DFT results

Q: What does r2SCAN-D4//ωB97X-D3(BJ) give for the F⁻ + ReF⁺ ion-pair channel of gas-phase ReF2 under electron impact (remark: not checked against measurements)?
A: The 0 K thermochemical threshold energy is 10.35 eV.

Task: estimate the hybrid DFT (HSE06) result for oxygen vacancy near the a-HfO2/a-InGaZnO4 interface (5.2 Å into the amorphous InGaZnO4 from interface 2, at a site bonded to 1 Ga + 2 In) (remark: one site in one model; a metastable level; the glass itself may hold the carrier; includes a wider rearrangement of the stack; not converged with the cell's size; this method missed its lab check; includes rebonding).
Answer: vertical trap level E_T − E_V(a-InGaZnO4) for charge +1 → 0 3.22 eV, ionic relaxation energy in charge state 0 after a vertical transition from charge state +1 1.33 eV, vertical trap level E_T − E_V(a-InGaZnO4) for charge 0 → +1 0.56 eV, ionic relaxation energy in charge state +1 after a vertical transition from charge state 0 1.33 eV and mass-weighted distortion ΔQ (+1/0) 18.2 amu^½ Å

Task: estimate the LAK on r2SCAN geometries result for an O atom (bonded to 1 In and 3 Zn; 2.94 Å from the defect) (the higher in coupling of 2 such) at an O vacancy (charge 0; the missing O was bonded to 1 In and 4 Zn; nearest metals Zn at 1.7 Å, Zn at 1.7 Å, In at 2.3 Å, Zn at 2.3 Å and Zn at 2.4 Å) in amorphous In-Zn oxide (In:Zn = 1:5) (remark: such values missed their lab check; a learned potential made the glass; it may ionize in a larger cell).
Answer: ¹⁷O QCC (C_Q) 1.33 MHz

Task: estimate the ωB97M-V/SMD//B3LYP-D4 result for the aqueous cleavage of the Si-Sn bond of SiF3-SnH3 (a cluster model of SiGeSn) by HF (3 further explicit waters, etchant at 1 mol/L, associative path) (remark: this method missed its lab check; in ωB97M-V/SMD it lies below a neighboring minimum, so is no barrier from that side).
Answer: Gibbs free energy of the fourth transition state (H transfer) relative to the separated reactants at 25 °C 36.3 kJ mol⁻¹

Task: estimate the hybrid DFT (HSE06) result for polar Pca2₁ ZrO2 containing Zn on 9.38% of cation sites together with compensating O-site vacancies on 4.69% of O sites (stress-free, one quasi-random Zr29Zn3O61 cell) (remark: not checked against measurements).
Answer: mean high-frequency relative permittivity 4.54

Q: What does transition-state theory on PBEsol with r2SCAN+rVV10's prefactor give for a single Mo adatom on a coherently strained Ag bilayer on a substrate of W(110) (remark: not checked against measurements; the added element's arrangement is assumed; the prefactor is assumed, and may be tenfold off)?
A: The surface exchange rate per path for the adatom at 25 °C is 0.0067 s⁻¹, the surface exchange rate per path for the adatom at 100 °C is 5.5 s⁻¹, the surface exchange rate per path for the adatom at 250 °C is 11000 s⁻¹ and the surface exchange rate per path for the adatom at 400 °C is 780000 s⁻¹.

Task: estimate the transition-state theory on HSE06-D3(BJ)//r2SCAN+rVV10 result for the reaction SiH4(g) → SiH3* + H* (dissociative adsorption; SiH3 goes to the P atom and H to the In atom) at two top atoms that surface each other across a trough (bare In and bare P) on bare InP (110) surface (1.47 nm² cell) (remark: r2SCAN+rVV10 missed its lab check on barriers).
Answer: log10 reaction rate (s⁻¹ per free site, from the gas, 1 Torr, 400 °C) 2.8, log10 reaction rate (s⁻¹ per free site, from the gas, 1 Torr, 550 °C) 2.7, log10 reaction rate (s⁻¹ per free site, from the gas, 1 Torr, 700 °C) 2.7, log_10 k(400 °C) for barrier crossing by the adsorbed reactant (k in s⁻¹) 8.6, log_10 k(550 °C) for barrier crossing by the adsorbed reactant (k in s⁻¹) 9.0 and log_10 k(700 °C) for barrier crossing by the adsorbed reactant (k in s⁻¹) 9.2

Task: estimate the hybrid DFT (HSE06) result for a phosphorus atom occupying a copper lattice site in cuprite (dicopper oxide) (with the pure elements as reservoirs) (remark: not checked against measurements).
Answer: formation energy with the Fermi level at midgap 1.68 eV, preferred defect charge q with the electron chemical potential at mid-gap 1 e, ΔE_f(q = +1) with the Fermi energy at the VBM 0.66 eV, ΔE_f(q = -1) with the Fermi energy at the VBM 2.75 eV and ΔE_f(q = -2) with the Fermi energy at the VBM 4.25 eV